DFT results

[DFT-r2SCAN] ordered NbAs0.25P0.75 (No. 5), biaxially strained by +1.6% in the (001) plane: lattice parameter along the a axis = 4.839 Å, b lattice parameter = 11.70 Å, c lattice constant = 4.731 Å, density ρ = 6.688 g/cm³, mean nearest-neighbour distance = 2.550 Å, shortest center-to-vertex distance in the Nb coordination polyhedron = 2.536 Å